When a Ga atom (bonded to 4 O; 3.94 Å from the defect) at interstitial H (charge -1; as a hydroxyl; nearest metals In at 2.6 Å, In at 2.7 Å, Ga at 2.8 Å, In at 2.8 Å and In at 3.0 Å) in a-InGaZnO4 cooled at a rate of 270 × 10¹² K/s is calculated with r2SCAN (remark: such values missed their lab check; a learned potential made the glass; metals trap two of the electrons, and in HSE06 such forms are almost never as stable as charge +1; includes a lasting rearrangement of the glass), the gallium-71 quadrupolar coupling C_Q is 11.7 MHz and the η_Q is 0.87.